Cl on O's site in amorphous In-Ga oxide (In:Ga = 3:1), at an O site originally bonded to Ga at 1.84 Å, Ga at 1.98 Å, In at 2.24 Å, In at 2.43 Å / HISS (remark: a learned potential made the glass; not checked against measurements; one site in one model; includes a lasting rearrangement of the glass) / incorporation energy of ½Cl2 into the O vacancy (initial charge 0, final charge +1, Fermi energy at the CBM, negative if exothermic): -2.44 eV / incorporation energy of ½Cl2 into the O vacancy (initial charge +2, final charge +1, Fermi energy at the CBM, negative if exothermic): -2.01 eV
O-site N dopant in a-InGaZnO4, avg. over sites / HISS (remark: a learned potential made the glass; not checked against measurements, and a related check on crystals missed) / incorporation energy of ½N2 into the O vacancy (initial charge 0, final charge -1, Fermi energy at the CBM, negative if exothermic): -0.35 eV / incorporation energy of ½N2 into the O vacancy (initial charge +2, final charge -1, Fermi energy at the CBM, negative if exothermic): -1.09 eV
substitutional F at the O site in a-InGaZnO with In:Ga:Zn = 2:1:1, O site originally coordinated by Ga (1.84 Å), Zn (1.86 Å) and In (2.14 Å) / r²SCAN (remark: a learned potential made the glass; not checked against measurements; one site in one model; includes a lasting rearrangement of the glass) / incorporation energy of ½F2 into the O vacancy (initial charge 0, final charge +1, Fermi energy at the CBM, negative if exothermic): -5.06 eV / incorporation energy of ½F2 into the O vacancy (initial charge +2, final charge +1, Fermi energy at the CBM, negative if exothermic): -4.15 eV
Cl on O's site in amorphous In2O3, at an O site originally bonded to In at 2.09 Å, In at 2.14 Å, In at 2.21 Å, In at 2.27 Å / HISS (remark: a learned potential made the glass; not checked against measurements; one site in one model; a lower form of another sort isn't counted) / incorporation energy of ½Cl2 into the O vacancy (initial charge 0, final charge +1, Fermi energy at the CBM, negative if exothermic): -1.59 eV / incorporation energy of ½Cl2 into the O vacancy (initial charge +2, final charge +1, Fermi energy at the CBM, negative if exothermic): -1.62 eV
Cl on O's site in amorphous In-Ga oxide (In:Ga = 1:2), at an O site originally bonded to Ga at 1.87 Å, Ga at 1.88 Å, Ga at 2.04 Å / HSE06 (relaxed in HSE06) (remark: a learned potential made the glass; not checked against measurements; one site in one model) / incorporation energy of ½Cl2 into the O vacancy (initial charge 0, final charge +1, Fermi energy at the CBM, negative if exothermic): -1.79 eV / incorporation energy of ½Cl2 into the O vacancy (initial charge +2, final charge +1, Fermi energy at the CBM, negative if exothermic): -1.56 eV
O-site Cl in amorphous Ga-Zn mixed oxide ([Ga]:[Zn] = 1:5), O site originally coordinated by two Ga at 1.82 and 1.84 Å and one Zn at 1.98 Å / DD-PBE0 (remark: a learned potential made the glass; not checked against measurements; one site in one model) / incorporation energy of ½Cl2 into the O vacancy (initial charge 0, final charge +1, Fermi energy at the CBM, negative if exothermic): -1.22 eV / incorporation energy of ½Cl2 into the O vacancy (initial charge +2, final charge +1, Fermi energy at the CBM, negative if exothermic): -2.38 eV
substitutional F at the O site in a-InGaZnO with In:Ga:Zn = 1:4:1, at an O site with original Ga–O bond lengths of 1.81, 1.93 and 1.94 Å / HISS (remark: a learned potential made the glass; not checked against measurements; one site in one model) / incorporation energy of ½F2 into the O vacancy (initial charge 0, final charge +1, Fermi energy at the CBM, negative if exothermic): -4.41 eV / incorporation energy of ½F2 into the O vacancy (initial charge +2, final charge +1, Fermi energy at the CBM, negative if exothermic): -6.07 eV
O-site F in amorphous Ga-Zn mixed oxide ([Ga]:[Zn] = 2:1), at an O site with original Ga–O bond lengths of 1.84, 1.86 and 1.89 Å / HSE (remark: a learned potential made the glass; not checked against measurements; one site in one model) / incorporation energy of ½F2 into the O vacancy (initial charge 0, final charge +1, Fermi energy at the CBM, negative if exothermic): -3.80 eV / incorporation energy of ½F2 into the O vacancy (initial charge +2, final charge +1, Fermi energy at the CBM, negative if exothermic): -5.03 eV
substitutional N at the O site in a-InGaZnO with In:Ga:Zn = 3:1:1, O site originally coordinated by four In atoms at 2.10, 2.18, 2.23 and 2.40 Å / DD-PBE0 (remark: a learned potential made the glass; not checked against measurements, and a related check on crystals missed; one site in one model) / incorporation energy of ½N2 into the O vacancy (initial charge 0, final charge -1, Fermi energy at the CBM, negative if exothermic): -0.23 eV / incorporation energy of ½N2 into the O vacancy (initial charge +2, final charge -1, Fermi energy at the CBM, negative if exothermic): -0.44 eV
O-site N in amorphous Ga-Zn mixed oxide ([Ga]:[Zn] = 1:1), O site originally coordinated by two Ga at 1.84 and 1.89 Å and one Zn at 1.91 Å / DD-PBE0 (remark: a learned potential made the glass; not checked against measurements, and a related check on crystals missed; one site in one model) / incorporation energy of ½N2 into the O vacancy (initial charge 0, final charge -1, Fermi energy at the CBM, negative if exothermic): -1.16 eV / incorporation energy of ½N2 into the O vacancy (initial charge +2, final charge -1, Fermi energy at the CBM, negative if exothermic): -3.59 eV
Cl on O's site in amorphous In-Zn oxide (In:Zn = 2:1), mean over sites / HSE (remark: a learned potential made the glass; not checked against measurements; the sites that gave a value needn't be typical) / incorporation energy of ½Cl2 into the O vacancy (initial charge 0, final charge +1, Fermi energy at the CBM, negative if exothermic): -2.01 eV
O-site F in amorphous In-Zn mixed oxide ([In]:[Zn] = 1:1), O site originally coordinated by four In atoms at 2.10, 2.14, 2.17 and 2.18 Å / HSE (remark: a learned potential made the glass; not checked against measurements; one site in one model) / incorporation energy of ½F2 into the O vacancy (initial charge 0, final charge +1, Fermi energy at the CBM, negative if exothermic): -4.35 eV / incorporation energy of ½F2 into the O vacancy (initial charge +2, final charge +1, Fermi energy at the CBM, negative if exothermic): -3.71 eV
F on O's site in amorphous In-Ga-Zn oxide (In:Ga:Zn = 1:1:2), at an O site originally bonded to Ga at 1.80 Å, Ga at 1.88 Å, Zn at 1.96 Å / HSE (remark: a learned potential made the glass; not checked against measurements; one site in one model) / incorporation energy of ½F2 into the O vacancy (initial charge 0, final charge +1, Fermi energy at the CBM, negative if exothermic): -3.91 eV / incorporation energy of ½F2 into the O vacancy (initial charge +2, final charge +1, Fermi energy at the CBM, negative if exothermic): -4.03 eV
substitutional F at the O site in a-InGaZnO with In:Ga:Zn = 1:3:2, O site originally coordinated by two Ga at 1.84 and 1.85 Å and one Zn at 1.99 Å / HSE06 (relaxed in HSE06) (remark: a learned potential made the glass; not checked against measurements; one site in one model) / incorporation energy of ½F2 into the O vacancy (initial charge 0, final charge +1, Fermi energy at the CBM, negative if exothermic): -3.60 eV / incorporation energy of ½F2 into the O vacancy (initial charge +2, final charge +1, Fermi energy at the CBM, negative if exothermic): -4.65 eV
O-site Cl dopant in a-Ga2O3, avg. over sites / r²SCAN (remark: a learned potential made the glass; not checked against measurements) / incorporation energy of ½Cl2 into the O vacancy (initial charge 0, final charge +1, Fermi energy at the CBM, negative if exothermic): -0.84 eV / incorporation energy of ½Cl2 into the O vacancy (initial charge +2, final charge +1, Fermi energy at the CBM, negative if exothermic): -2.28 eV
substitutional N at the O site in a-InGaZnO with In:Ga:Zn = 2:3:1, parent site O, CN = 3: Ga (1.83 Å), In (2.01 Å), In (2.33 Å) / HSE (remark: a learned potential made the glass; not checked against measurements, and a related check on crystals missed; one site in one model) / incorporation energy of ½N2 into the O vacancy (initial charge 0, final charge -1, Fermi energy at the CBM, negative if exothermic): 0.86 eV / incorporation energy of ½N2 into the O vacancy (initial charge +2, final charge -1, Fermi energy at the CBM, negative if exothermic): -1.05 eV